Calculated properties

[rev-vdW-DF2] Ge2Al2Te5 (space group P-3m1): crystal density = 5.686 g/cm³, mean nearest-neighbour distance = 2.859 Å, length of lattice vector a = 4.100 Å, cell parameter along the c axis = 16.80 Å, average Al-site bond length (6 nearest neighbors) = 2.867 Å
[hybrid DFT (HSE06)] cadmium dichloride (space group Pnnm): calculated Eg = 4.16 eV; vs lab value: CdCl2 (phase not stated): band gap = 6.7 eV (35 K, approximate, onset of interband transition above exciton peak, reflectance)
[WC] O₆Sn₂TiZr (space group R3m) (remark: doubtful: it includes the strain energy of another functional's geometry): ΔEf = -2.43 eV/atom
[DFT (PBEsol)] AgPd₃Sn (space group R3m): average DOS within approximately ±0.2 eV of the Fermi level = 0.902 states/eV per atom
[DFT (PBE)] Hf2GeO6 (space group Immm) (remark: without LO-TO splitting): highest-frequency Γ mode without LO–TO splitting = 658 cm-1
[DFT (PBE)] AlGaO₃ (space group Cm), (001) plane strained biaxially by +1.6%, remaining dimensions unchanged: electron effective mass m* = 0.30 m_0
[DFT (PBEsol)] CHfW (space group P3m1) (remark: without LO-TO splitting): highest-frequency Γ mode without LO–TO splitting = 660 cm-1
[PBE0@PBE] ordered GeTe₀.₇₅S₀.₂₅, free-standing 2D crystal, biaxial in-plane strain ε = +0.8%: calculated lowest direct bandgap = 2.089 eV
[DFT (PBEsol)] ErHf (space group P6̄m2): length of lattice vector a = 3.264 Å, cell parameter along the c axis = 5.233 Å, crystal density = 11.89 g/cm³, mean nearest-neighbour distance = 3.225 Å
[PET-MAD-S 1.6 (machine-learned potential)] AlIn₂N₂Sb (space group Imm2): ΔEf = -0.13 eV/atom
[DFT (r2SCAN)] K6ZnSe4 (space group P63mc), -0.75% biaxial strain in the (0001) plane: electron effective mass m* = 0.32 m_0
[optB86b-vdW] Co₃GeSi₂Ti₃ (space group P6̄2m): cell volume per atom = 13.1 A^3/atom
[PBE+D3(BJ)] SSe₅Sn₃ (space group R3), -0.75% isotropic strain within the (0001) plane: out-of-plane strain normal to (0001) = 0.790 %
[DFT (PBE)] PtS₂Se₂Sn, free-standing 2D crystal: CBM depth below vacuum = 4.67 eV
[DFT (PBE)] O₆RuSr₂Ti (space group P4/mmm): crystal density = 5.693 g/cm³, mean nearest-neighbour distance = 2.120 Å, length of lattice vector a = 5.614 Å, cell parameter along the c axis = 3.889 Å, average Ti-site bond length (6 nearest neighbors) = 1.959 Å
[RPBE] ordered Ge₀.₅Si₀.₅O₂ (space group Cmmm), -1% isotropic strain within the (100) plane: calculated lowest direct bandgap = 2.668 eV
[DFT (PBEsol)] anatase-type zirconium(IV) oxide (space group I4₁/amd), (001) plane strained biaxially by +3%, remaining dimensions unchanged: strain energy = 31.18 meV atom⁻¹, average in-plane stress (σxx + σyy)/2 (tensile > 0) = 11.25 GPa
[rSCAN] SiV (space group Cmmm): average DOS within approximately ±0.2 eV of the Fermi level = 0.645 states/eV per atom, mean Fermi speed = 4.895 10⁵ m/s
[revPBE] ReMn2Sn (space group Fm-3m) (remark: doubtful): calculated Eg = 0.00 eV
[PET-MAD-S 1.6 (machine-learned potential)] As₃Cs₅Sr₂ (space group I4/mmm), (100) plane strained biaxially by +1.5%, remaining dimensions unchanged: strain energy = 2.462 meV atom⁻¹, average in-plane stress (σxx + σyy)/2 (tensile > 0) = 0.594 GPa
[RPBE] Mn2BiCl (space group P4mm) (remark: doubtful): average DOS within approximately ±0.4 eV of the Fermi level = 0.611 states/eV per atom
[DFT (PBE)] Cl₃K₂Na (space group I4/mmm), -1% isotropic strain within the (001) plane: out-of-plane strain normal to (001) = 0.376 %
[PET-OMAD-S (machine-learned potential)] ordered Cd₀.₅Hg₀.₅S (space group P3m1), -3.6% isotropic strain within the (101̄0) plane (remark: without LO-TO splitting): highest-frequency Γ mode without LO–TO splitting = 303 cm-1
[DFT (PBE)] AlIn₃N₆Sc₂ (space group Cm), (001) plane strained biaxially by -3.6%, remaining dimensions unchanged: hole effective mass (harmonic mean over directions) = 0.486 m_0, strain energy = 46.91 meV atom⁻¹, average in-plane stress (σxx + σyy)/2 (tensile > 0) = -19.25 GPa
[DFT (PBEsol)] Cs₂Ge₂Pt (space group P3̄m1): cell volume per atom = 44.4 A^3/atom
[rSCAN] CaMgO₆Ti₂ (space group Imm2): hole effective mass (harmonic mean over directions) = 0.991 m_0
[DFT (PBEsol)] SrPbTi2O6 (space group Amm2): ΔEf = -2.84 eV/atom
[PBE+D3(BJ)] niobium(IV) sulfide (space group P6₃/mmc): cell volume per atom = 18.1 A^3/atom
[PET-OMAD-S (machine-learned potential)] orthorhombic ZnGeN2 (space group Pna21), +1.5% biaxial strain in the (001) plane: strain energy = 6.012 meV atom⁻¹, average in-plane stress (σxx + σyy)/2 (tensile > 0) = 5.520 GPa
[MACE-MPA-0 (machine-learned potential)] HfN₆Ta₃Ti₂ (space group Pmm2): ΔEf = -1.39 eV/atom
[DFT (r2SCAN)] N₂Zr₃ (space group R3̄c), -1% isotropic strain within the (101̄0) plane: cell volume per atom = 14.3 A^3/atom
[DFT (PBEsol)] N₃Nb₂Ta (space group P6̄2m): cell volume per atom = 10.6 A^3/atom